First-principles data

We ran binary-encounter-Bethe (BEB) theory on G0W0 levels//ωB97X-D3(BJ) on gaseous Ga(tBu)3 (name: tris(tert-butyl)gallium) (remark: not checked against measurements) and found that its electron-impact ionization rate coefficient (Maxwellian electrons, kT = 2 eV) is 1.1e-15 m³/s, its electron-impact ionization rate coefficient (Maxwellian electrons, kT = 3 eV) is 8.3e-15 m³/s, its electron-impact ionization rate coefficient (Maxwellian electrons, kT = 5 eV) is 5.3e-14 m³/s and its electron-impact ionization rate coefficient (Maxwellian electrons, kT = 10 eV) is 2.8e-13 m³/s.
When gaseous ZnFBr (name: bromofluorozinc) is calculated with binary-encounter-Bethe (BEB) theory on G0W0 levels//ωB97X-D3(BJ) (remark: not checked against measurements), the electron-impact ionization rate coefficient (Maxwellian electrons, kT = 2 eV) is 1.3e-16 m³/s, the electron-impact ionization rate coefficient (Maxwellian electrons, kT = 3 eV) is 1.3e-15 m³/s, the electron-impact ionization rate coefficient (Maxwellian electrons, kT = 5 eV) is 9.4e-15 m³/s and the electron-impact ionization rate coefficient (Maxwellian electrons, kT = 10 eV) is 5.1e-14 m³/s.
We ran binary-encounter-Bethe (BEB) theory on G0W0 levels//ωB97X-D3(BJ) on gaseous CrCp(CO)(NO) (name: carbonyl(cyclopentadienyl)(nitrosyl)chromium) (remark: not checked against measurements; spin-contaminated) and found that its electron-impact ionization rate coefficient (Maxwellian electrons, kT = 2 eV) is 9.5e-16 m³/s, its electron-impact ionization rate coefficient (Maxwellian electrons, kT = 3 eV) is 5.8e-15 m³/s, its electron-impact ionization rate coefficient (Maxwellian electrons, kT = 5 eV) is 3.1e-14 m³/s and its electron-impact ionization rate coefficient (Maxwellian electrons, kT = 10 eV) is 1.5e-13 m³/s.
When gaseous RuCpCl(CO)2 (name: dicarbonylchloro(cyclopentadienyl)ruthenium) is calculated with binary-encounter-Bethe (BEB) theory on G0W0 levels//ωB97X-D3(BJ) (remark: not checked against measurements), the electron-impact ionization rate coefficient (Maxwellian electrons, kT = 2 eV) is 1e-15 m³/s, the electron-impact ionization rate coefficient (Maxwellian electrons, kT = 3 eV) is 6.9e-15 m³/s, the electron-impact ionization rate coefficient (Maxwellian electrons, kT = 5 eV) is 4e-14 m³/s and the electron-impact ionization rate coefficient (Maxwellian electrons, kT = 10 eV) is 1.9e-13 m³/s.
When gaseous PCl2(hmds) (name: (bis(trimethylsilyl)amino)dichlorophosphine) is calculated with binary-encounter-Bethe (BEB) theory on Hartree-Fock orbitals with an ωB97M-V threshold (remark: not checked against measurements), the electron-impact ionization rate coefficient (Maxwellian electrons, kT = 2 eV) is 6e-16 m³/s, the electron-impact ionization rate coefficient (Maxwellian electrons, kT = 3 eV) is 5.4e-15 m³/s, the electron-impact ionization rate coefficient (Maxwellian electrons, kT = 5 eV) is 3.9e-14 m³/s and the electron-impact ionization rate coefficient (Maxwellian electrons, kT = 10 eV) is 2.2e-13 m³/s.
We ran binary-encounter-Bethe (BEB) theory on G0W0 levels//ωB97X-D3(BJ) on gaseous Ta(NH2)4 (name: tetraamidotantalum) (remark: not checked against measurements) and found that its electron-impact ionization rate coefficient (Maxwellian electrons, kT = 2 eV) is 1.9e-15 m³/s, its electron-impact ionization rate coefficient (Maxwellian electrons, kT = 3 eV) is 8.7e-15 m³/s, its electron-impact ionization rate coefficient (Maxwellian electrons, kT = 5 eV) is 3.8e-14 m³/s and its electron-impact ionization rate coefficient (Maxwellian electrons, kT = 10 eV) is 1.5e-13 m³/s.
When gaseous HfHCl2 (name: dichlorohydridohafnium) is calculated with binary-encounter-Bethe (BEB) theory on G0W0 levels//ωB97X-D3(BJ) (remark: not checked against measurements), the electron-impact ionization rate coefficient (Maxwellian electrons, kT = 2 eV) is 4.6e-16 m³/s, the electron-impact ionization rate coefficient (Maxwellian electrons, kT = 3 eV) is 3.3e-15 m³/s, the electron-impact ionization rate coefficient (Maxwellian electrons, kT = 5 eV) is 2e-14 m³/s and the electron-impact ionization rate coefficient (Maxwellian electrons, kT = 10 eV) is 9.5e-14 m³/s.
When gaseous TaBr4 (name: tantalum tetrabromide) is calculated with binary-encounter-Bethe (BEB) theory on G0W0 levels//ωB97X-D3(BJ) (remark: not checked against measurements), the electron-impact ionization rate coefficient (Maxwellian electrons, kT = 2 eV) is 8.9e-16 m³/s, the electron-impact ionization rate coefficient (Maxwellian electrons, kT = 3 eV) is 6.5e-15 m³/s, the electron-impact ionization rate coefficient (Maxwellian electrons, kT = 5 eV) is 3.8e-14 m³/s and the electron-impact ionization rate coefficient (Maxwellian electrons, kT = 10 eV) is 1.8e-13 m³/s.